Ba2PrPaO6 (P21/c)
functional: DFT (r2SCAN)
energy of formation: -3.54 eV/atom

Y4IrZn3 (P4/mmm)
functional: DFT (r2SCAN)
absorption of a small sphere in water (400 to 700 nm): 18 μm²/μm³
absorption of a small sphere in water (700 to 1350 nm): 7.6 μm²/μm³

Cr(SH)S (Pnma)
functional: DFT (r2SCAN)
mean electron mass: 0.54 m_e

BiInSe3 (Pnma)
functional: r2SCAN+rVV10
electrons per atom (filled shells, Se 4p): 4.5
band centre from the valence band top (filled shells, Se 4p): -1.98 eV